Calculated properties

With ωB97X-D3(BJ), we obtain for gaseous SOCl2⁺ (doublet, cation of: thionyl chloride) a harmonic wavenumber (mode 1 of 6 in ascending order) of 219 cm-1, a harmonic wavenumber (mode 2 of 6 in ascending order) of 319 cm-1, a harmonic wavenumber (mode 3 of 6 in ascending order) of 354 cm-1, a harmonic wavenumber (mode 4 of 6 in ascending order) of 526 cm-1, a harmonic wavenumber (mode 5 of 6 in ascending order) of 612 cm-1 and a harmonic wavenumber (mode 6 of 6 in ascending order) of 1262 cm-1. Calculations on the band of the symmetric N-H stretch of weakly hydrogen-bonded NH2 bonded to Si (4 modes per cell) at the reacting site before the step N-H* + Hf(MeCp)2Me(OMe) → N-Hf(MeCp)2(OMe)* + CH4 on β-Si₃N₄(0001) (NH₂: 6.0 nm⁻², NH: 6.0 nm⁻²) (simulation cell of 1.5 nm²) with DFT-PBEsol (remark: such values missed their lab check in r2SCAN+rVV10) yield a harmonic wavenumber (intensity-weighted mean) of 3367 cm-1.